r²SCAN run on cubic barium difluoride finished: lattice parameter a = 6.187 Å [experiment: a = 6.19 Å]
PBE run on ordered Hf0.5Ti0.5C in Pmmn, orthorhombic finished: lattice parameter a = 3.182 Å, lattice constant b = 4.520 Å, cell parameter along the c axis = 6.353 Å
PBEsol run on Ti2IrPdSi4 in Pm finished: lattice parameter a = 4.692 Å, lattice constant b = 3.770 Å, cell parameter along the c axis = 6.413 Å
r²SCAN run on Ba2SrSn3O9 in P-3m1, trigonal, nitrogen substituting for oxygen (4-fold site), 1 of 18 replaced finished: lattice parameter a = 5.826 Å, cell parameter along the c axis = 7.151 Å, average bond length at the dopant site (2 nearest neighbors) = 2.097 Å, atomic volume change ΔΩ/Ω0 = 0.766 %
r²SCAN run on HgZnSeTe in R3m, rhombohedral, indium substituting for mercury, 1 of 7 replaced finished: lattice parameter a = 4.348 Å, cell parameter along the c axis = 21.43 Å, average bond length at the dopant site (4 nearest neighbors) = 2.701 Å, atomic volume change ΔΩ/Ω0 = 0.967 %
r²SCAN+D3(BJ) run on Hf12As2S19Se3 in R3, middle pair finished: lattice parameter a = 12.64 Å, cell parameter along the c axis = 17.60 Å, closest separation of the As atom pair = 5.884 Å
PBE run on zinc-blende InSb in F-43m, As substituting for Sb, 1 in 16 finished: lattice parameter a = 6.611 Å, average bond length at the dopant site (4 nearest neighbors) = 2.723 Å, atomic volume change ΔΩ/Ω0 = -1.286 %
r²SCAN+D3(BJ) run on NbMoS2Se2 in P-6m2, hexagonal finished: lattice parameter a = 3.318 Å, cell parameter along the c axis = 12.50 Å
PBE run on Hf5Ga3 in P63/mcm, Nb substituting for Hf (15-fold site), 10% Nb finished: lattice parameter a = 8.003 Å, cell parameter along the c axis = 5.658 Å, average bond length at the dopant site (15 nearest neighbors) = 3.230 Å, atomic volume change ΔΩ/Ω0 = -1.507 %
PBEsol run on WCrSi4 in C2/m, monoclinic finished: lattice parameter a = 8.279 Å, lattice constant b = 3.140 Å, cell parameter along the c axis = 6.255 Å
rVV10 run on WCrS4 in P-6m2, hexagonal finished: lattice parameter a = 3.156 Å, cell parameter along the c axis = 12.32 Å
PBEsol run on BaScO2I in C2/c, monoclinic finished: lattice parameter a = 6.043 Å, lattice constant b = 13.73 Å, cell parameter along the c axis = 5.654 Å
r²SCAN+rVV10 run on Nb2WMoS8 in Pmm2, orthorhombic, indium substituting for niobium (site 2 of 2), 1 of 4 replaced finished: lattice parameter a = 3.285 Å, lattice constant b = 12.26 Å, cell parameter along the c axis = 5.691 Å, average bond length at the dopant site (6 nearest neighbors) = 2.572 Å, atomic volume change ΔΩ/Ω0 = 2.828 %
rev-vdW-DF2 run on WHfSTe3 in P3m1, trigonal, vanadium substituting for hafnium, 1 of 4 replaced finished: lattice parameter a = 3.561 Å, cell parameter along the c axis = 13.63 Å, average bond length at the dopant site (3 nearest neighbors) = 2.456 Å, atomic volume change ΔΩ/Ω0 = -2.505 %
PBEsol run on CuNbO3 in R-3c, rhombohedral finished: lattice parameter a = 5.148 Å, cell parameter along the c axis = 14.26 Å
PBEsol run on WMoPt2 in Pmm2, Au substituting for Pt (site 1 of 2), 6.25% Au finished: lattice parameter a = 2.729 Å, lattice constant b = 4.469 Å, cell parameter along the c axis = 4.924 Å, average bond length at the dopant site (12 nearest neighbors) = 2.791 Å, atomic volume change ΔΩ/Ω0 = 0.383 %